* monoclinic hafnium(IV) oxide (space group P2_1/c, #14), Ti-S pair (Ti_Hf–S_O), charge -2, spin 1, on the O site with 3 Hf at a mean 2.08 Å, about C1 symmetry, nucleus: O with 3 Hf at 2.09 to 2.21 Å and 1 Ti at 2.16 Å, 2.16 Å from the atom with the most spin: r2SCAN on HSE06 geometries (remark: in a test radical the isotropic part was over 25% off the all-electron value) isotropic hyperfine interaction with the oxygen-17 nucleus -0.90 MHz, axial component of the ¹⁷O hyperfine tensor, (A∥ − A_iso)/2 -1.47 MHz
* alpha-aluminum(III) oxide, vacancy-Ga pair (Va_O–Ga_Al), charge -1, spin 1/2, about C1 symmetry, nucleus: O with 3 Al at 1.82 to 1.91 Å and 1 Ga at 2.18 Å, 2.18 Å from the atom with the most spin: DD-PBE0 on HSE06 geometries isotropic hyperfine interaction with the oxygen-17 nucleus -39.8 MHz, axial component of the ¹⁷O hyperfine tensor, (A∥ − A_iso)/2 -3.54 MHz, quadrupolar coupling constant χ of oxygen-17 1.86 MHz, net unpaired spin inside the atomic Voronoi polyhedron 0.027 electrons
* monoclinic zirconium(IV) oxide, Sr-Nb pair (Sr_Zr–Nb_Zr), charge -2, spin 1/2, about C1 symmetry, nucleus: O with 1 Nb at 2.04 Å and 2 Zr at 2.08 to 2.14 Å, 2.04 Å from the atom with the most spin: PBEsol on HSE06 geometries isotropic hyperfine interaction with the oxygen-17 nucleus 3.63 MHz, axial component of the ¹⁷O hyperfine tensor, (A∥ − A_iso)/2 -3.11 MHz, quadrupolar coupling constant χ of oxygen-17 -1.51 MHz, net unpaired spin inside the atomic Voronoi polyhedron 0.033 electrons
* C-type yttrium sesquioxide, H-Si pair (H_i–Si_Y), charge +1, spin 1/2, on the Y site with 6 O at a mean 2.28 Å, about C1 symmetry, nucleus: O with 1 Si at 1.67 Å and 3 Y at 2.36 to 2.54 Å, 1.67 Å from the atom with the most spin: hybrid DFT (HSE06) (remark: this charge is never the stable one) isotropic hyperfine interaction with the oxygen-17 nucleus -52.9 MHz, axial component of the ¹⁷O hyperfine tensor, (A∥ − A_iso)/2 -10.4 MHz, quadrupolar coupling constant χ of oxygen-17 -3.07 MHz, nuclear quadrupole coupling asymmetry η 0.43, net unpaired spin inside the atomic Voronoi polyhedron 0.065 electrons, s-projected spin magnetization within the atom's PAW sphere 0.006 electrons